Computed values

cubic perovskite lead metastannate; r²SCAN (remark: doubtful); hole mass (harmonic mean over directions) 1.436 m_e
SrBaRu2O6 (P4/mmm); MACE-MPA-0 (machine-learned potential); elastic constant C44 67.39 GPa; Poisson's ratio (Hill average) 0.340; longitudinal speed of sound in a polycrystal 6.034 km/s; transverse speed of sound in a polycrystal 2.970 km/s; elastic Debye temperature 422.2 K